SiN:H (Si-rich, amorphous, H content 13 at.%, model Si₅₂N₅₆H₁₆), reaction Si-Si + NH3 → Si-NH2 + H-Si of one molecule with one Si-Si bond, for cleavage of one 2.6 Å bond chosen for its low TS energy, with attack on Si bound to 2 N and 2 Si, the leaving-group Si joined to 1 N and 3 Si at 109°, 112° and 126° to the cleaved bond; r2SCAN on r2SCAN+rVV10 geometries (remark: barely checked against measurements; the glass is a bond-switching model; probably about 0.2 eV too low, to judge by coupled cluster on molecules; a higher saddle may lie on the way); reaction barrier measured from the free molecule and the empty glass: 0.72 eV; reaction barrier measured from the molecule's most stable state beside the bond: 1.05 eV